GaBa (space group #194) / r²SCAN / average DOS within approximately ±0.2 eV of the Fermi level 1.006 states/eV per atom
AuTa$_4$, (001) film, about 11 Å thick ({110} on the underlying cubic axes), with V for the outermost Ta / PBEsol / average DOS within approximately ±0.2 eV of the Fermi level 1.431 states/eV per atom
In$_3$Mg$_8$(100) surface (space group #12), 9.6 Å film / r²SCAN (remark: doubtful) / average DOS within approximately ±0.2 eV of the Fermi level 0.529 states/eV per atom
WRu5 (space group P-62m), (10-10) surface, 4.1 Å film / TM / average DOS within approximately ±0.2 eV of the Fermi level 1.257 states/eV per atom